Computed values

Measurements on Bi4Ta2O11 (phase not stated) find a density of 9.306 g/cm³ (from XRD lattice parameters). According to r2SCAN, Bi4Ta2O11 (space group P-1) has a mass per unit volume of 9.22 g/cm^3, a decomposition energy (negative if stable) of -2 meV/atom and an energy of cohesion of 5.41 eV per atom.